{"formula": "Ta6WN7(12-30) surface", "sg": "P-6", "xc": "r2SCAN", "surface energy [J/m^2]": 2.56}
{"formula": "Sr9Bi2Te6", "sg": "P-1", "case": "(010) surface", "xc": "r²SCAN+rVV10", "surface energy [J/m^2]": 0.74}
{"formula": "Ba4Zn5As4O3(170) surface", "sg": "C2221", "xc": "r²SCAN+rVV10", "surface energy [J/m^2]": 0.82}
{"formula": "Nd4Cu3Sb8(201) surface", "sg": "P-42m", "xc": "r2SCAN", "surface energy [J/m^2]": 0.82}
{"formula": "Ba2RuGe3(20-21) surface", "sg": "P-62m", "xc": "r2SCAN", "remark": "perhaps lowered by a distortion", "surface energy [J/m^2]": 0.43}
{"formula": "NaBiTe2", "sg": "R-3m", "case": "(0001) surface", "xc": "r²SCAN+rVV10", "surface energy [J/m^2]": 0.44}
{"formula": "Cu2TiO3(101) surface", "sg": "P4/mmm", "xc": "r2SCAN", "surface energy [J/m^2]": 0.55}
{"formula": "zincblende GaAs(331) surface", "sg": "F-43m", "xc": "r2SCAN", "remark": "may be polar", "surface energy [J/m^2]": 0.98, "observed": "GaAs (F-43m): surface energy = 0.76 J/m² (single crystal, (110) face, double cantilever beam)"}
{"formula": "TmNiC2", "sg": "Amm2", "case": "(100) surface, no spin", "xc": "r2SCAN", "surface energy [J/m^2]": 1.97}
{"formula": "CsCdZn3Ga3Al2Te3Se9(10-1) surface", "sg": "P1", "xc": "r²SCAN+rVV10", "surface energy [J/m^2]": 0.55}
{"formula": "MnFe6Co(11-20) surface", "sg": "R-3m", "xc": "r2SCAN", "surface energy [J/m^2]": 2.40}
{"formula": "Cs5RbPtTe2(102) surface", "sg": "Amm2", "xc": "r²SCAN+rVV10", "surface energy [J/m^2]": 0.30}
{"formula": "Th4ZrAgIn2(001) surface", "sg": "I4/mcm", "xc": "r2SCAN", "surface energy [J/m^2]": 1.19}
{"formula": "NaSr15Ir8Ta8O48", "sg": "P1", "case": "(021) surface", "xc": "r2SCAN", "remark": "may be polar", "surface energy [J/m^2]": 1.56}
{"formula": "K2BaHfW2O9(01-11) surface", "sg": "P3m1", "xc": "r2SCAN", "surface energy [J/m^2]": 1.10}
{"formula": "HfZrC(01-11) surface", "sg": "P3m1", "xc": "r2SCAN", "surface energy [J/m^2]": 1.94}